[GGA-PBEsol] Fe₃Co₃Ni₂ [P2/m, No. 10], 1 + 1 superlattice: mean atomic volume = 10.7 Å³ per atom
[PET-OMat-S (machine-learned potential)] CoNiFeCu [Pmm2], 1 + 1 superlattice: mean atomic volume = 11.3 Å³ per atom
[r²SCAN] rhombohedral Ni₃C: mean atomic volume = 9.6 Å³ per atom
[HSE] RuCoCuAl [P4mm, No. 99] (remark: doubtful): mean atomic volume = 12.9 Å³ per atom
[GGA-PBEsol] MnCo₂Al [Fm3̄m, No. 225]: near-Fermi-level density of states (DOS, window half-width ≈ 0.4 eV) = 0.717 states/eV per atom, spin polarization ratio near the Fermi energy = 68.15 %, largest local spin magnetic moment μ_spin = 2.604 Bohr magnetons, E_MCA (positive: easy axis, negative: easy plane) = 0.000 meV/atom, Ku = 0.000 MJ/m³, atomic orbital magnetic moment (most magnetic element) = 0.015 Bohr magnetons
[r²SCAN] Cs2MoI3Br3 [P-3m1], 2 + 2 superlattice: E_form = -1.30 eV atom⁻¹
[MACE-MPA-0 (machine-learned potential)] Co2ZrSiGe [Cmmm], 1 + 1 superlattice: bulk modulus = 187 GPa
[HSE] Sc₈FeRuCo₂ [P2₁2₁2, No. 18], 2 + 2 superlattice: computed Eg = 0.00 eV